compound & space group & system & method & electron affinity (EA) [eV] \\
\hline
CdIn4P4Se & R3m & (11-20) surface, 4.2 Å film & HSE & 3.35 \\